Calculated properties

According to rev-vdW-DF2, the surface step ZrCl$_4$* + AlH$_3$* → AlH$_3$Cl* + ZrCl$_3$* at the Al-terminated (110) facet of D0_23-type ZrAl$_3$ has a TS Zr···Cl distance (bond cleavage) of 3.71 angstrom, a length of the forming Cl-Al bond in the transition state of 2.30 angstrom, a magnitude of the imaginary vibrational wavenumber at the saddle point, slab kept rigid of 55 1/cm, a total net Bader charge of the adsorbed species in the TS geometry of -2.24 e and a change in forward activation energy on including zero-point energy of -0.01 eV.